wurtzite ZnSe; DFT-PBEsol; computed band-gap energy: 1.30 eV; vs experimental value: band gap = 2.83 eV (wurtzite, 300 K)
Ga3PAs2 (Pmm2); hybrid DFT (HSE06); computed band-gap energy: 1.86 eV
InN; hybrid DFT (HSE06); computed band-gap energy: 0.59 eV; vs experimental value: band gap = 0.69 eV
Cs3ClBr2 (P-6m2); DFT (LDA); computed band-gap energy: 3.96 eV